First-principles data

formula, case, functional, remark, ETS relative to the separated reactants [eV], transition-state energy relative to the adsorbed state [eV], "inhibitor-induced shift in transition-state energy (inhibited minus uninhibited surface, each at its best site) [eV]"
bare W(110), "reaction Hf(OtBu)4 → Hf(OtBu)3* + OtBu* (Hf(OtBu)4 = tetrakis(tert-butoxo)hafnium) at a full inhibitor layer of 3-hexyne (bound by hexyne → C6H9* + ½ H2; 3.4 per nm²), 1.48 nm² cell", optB88-vdW//r2SCAN+rVV10, "not checked against measurements; a surface atom is drawn up, over an unknown barrier; from a constrained structure, not a true saddle", 4.22, 5.35, 6.64